In2GaAl2N5 (R3m) was studied in vdW-DF-C09, where its calculated E_g (direct) equals 0.909 eV. ordered In0.25Al0.75N (P3m1, No. 156) (+1.6% biaxial strain in the (0001) plane) was studied in HSE06, where its calculated E_g (direct) equals 2.678 eV.